Formula  Case  Functional  Remark  Result
amorphous In-Ga-Zn oxide (In:Ga:Zn = 2:3:1)  O atom (bonded to 1 In, 1 Ga and 1 Zn at 1.80 to 2.16 Å), defect-free, quenched sample 1  LAK on r²SCAN geometries  such values missed their lab check; a learned potential made the glass  ¹⁷O quadrupole coupling constant (C_Q) 3.97 MHz
low-density amorphous structure of InGaZnO$_{4}$ at 5.53 grams per cubic centimetre  Ga atom (bonded to 4 O at 1.79 to 1.92 Å), quenched structure 8, no defects  HSE06 on r²SCAN geometries  such values missed their lab check; a learned potential made the glass  quadrupole interaction constant C_Q of the ⁷¹Ga nucleus 27.2 MHz
O vacancy binding two H atoms in amorphous In-Ga-Zn-O (In:Ga:Zn = 2:1:3)  -  HSE06 (relaxed in HSE06)  a learned potential made the glass; not checked against measurements; the RPA puts such levels lower in energy  site-to-site standard deviation of the +2/0 thermodynamic transition level 0.17 eV; site-to-site standard deviation of the +2/0 thermodynamic transition level, allowing any energy-lowering hop in each charge state 0.19 eV
amorphous Al2O3 with 7.2 OH per nm²  reaction O-H* + MoCl5 → O-MoCl4* + HCl at a full inhibitor layer of CF3COOH (bound by CF3COOH + OH* → C2O2F3* + H2O; 3.6 per nm²), 1.11 nm² cell  r²SCAN+rVV10  one patch of a glass that a learned potential made; the slab has a lower form  Bader partial charge on the reacting O atom in the transition-state structure -1.34 e; Bader partial charge on the reacting H atom in the transition-state structure 0.47 e; Bader partial charge on the reacting Mo atom in the transition-state structure 2.19 e; Bader partial charge on the reacting Cl atom in the transition-state structure -0.47 e